Computed values

| formula | system | functional | remark | result |
|---|---|---|---|---|
| α-cristobalite SiO2(101) with 4.9 single silanols per nm² | C atom (in C7H12HfNO2; bonded to H, 2 C and Hf; one of 5 alike) of the adsorbed product of the step O-Hf(C5H5)(NMe2)2* + H2O2 → O-Hf(C5H5)(NMe2)(OOH)* + HNMe2 (earlier: HfCp(NMe2)3 binds at O-H and loses NMe2 as HNMe2), coverage 0.61 per nm² | PBEsol ΔSCF on r²SCAN+rVV10 geometries | not checked against measurements; the product may have lower forms | C 1s core-level shift (CLS) referenced to the C atom with H, 2 C and Hf neighbors in an isolated HfCp(NMe2)3 molecule 0.03 eV |
| amorphous HfO$_2$ surface at a coverage of 6.7 OH per nm² | C atom (in C7H12HfNO; bonded to H, 2 C and Hf; one of 5 alike) of the adsorbed product of the step O-Hf(C5H5)(NMe2)2* + H2O → O-Hf(C5H5)(NMe2)(OH)* + HNMe2 (earlier: HfCp(NMe2)3 binds at O-H and loses NMe2 as HNMe2), adsorption density 0.84 nm⁻² | HSE06 ΔSCF on r²SCAN+rVV10 geometries | not checked against measurements; one small patch, and a learned potential made the glass; the product may have lower forms | C 1s core-level shift (CLS) referenced to the C atom with H, 2 C and Hf neighbors in an isolated HfCp(NMe2)3 molecule -0.63 eV |
| hydroxylated α-Al2O3(0001), with 5.1 terminal OH and 5.1 bridging OH per nm² | C atom (in C6H8N, which has no bond to the surface; bonded to H and 2 C; one of 5 alike) of reacted aniline (turned into C6H8N (with H from the slab, with no bond to the surface)), coverage 0.73 per nm² | PBEsol ΔSCF on r²SCAN+rVV10 geometries | not checked against measurements; other products may be lower | C 1s BE shift vs. C bound to H and 2 C in aniline vapor, averaged over 5 such atoms 1.23 eV |